Compound; Space group; Case; Method; Remark; Result
InAl₂GaO₆; R3; -; PBEsol+D3(BJ); -; "computed largest eigenvalue gap in the neighborhood of the Fermi level 2.799 eV; computed HOMO-LUMO energy gap ΔE_HL 2.799 eV"
Sn3SSe5; -; sheet; DFT (PBE); doubtful; E_vac − E_VBM 5.95 eV
VSb2; I4/mcm; (101) surface, 10.5 Å film; DFT-LDA; doubtful: it includes the strain energy of another functional's geometry; specific surface energy 0.90 J/m^2
PtBi₂; I4/mmm; (100) face, 6.8 Å thin film; DFT (PBEsol); -; electron work function 4.51 eV
GeSiO4; P21/c; (001) surface, 4.7 Å film; DFT (PBE); -; EA 4.20 eV
Pb₆S₃SeTe₂; P2/m; (110) face, 3.8 Å thin film; DFT-LDA; -; EA 4.00 eV
1T-TiSe2; P-3m1; sheet, 1 layer; PBE+D3(BJ); -; ΔH_f -1.00 eV/atom
ordered GaTe₀.₅Se₀.₅; P3m1; -; optB88-vdW; doubtful: the gap is so narrow that the bands may be inverted; electron effective mass 0.08 m_e